An atomic Si adsorbate on the (0001)-oriented surface of Ru in No. 194 (unreconstructed vicinal (01-19) surface with alternating A and B steps, mean terrace width 10.5 Å, Si in an hcp site at the close-packed B step (triangular microfacet), bound to 1 step-edge and 2 terrace Ru atoms, one Si per 8.1 Å of step length) was studied in GGA-PBEsol (remark: not checked against measurements; on a coarse k-mesh; may be a saddle), where its energy above its best site at the step equals 0.99 eV.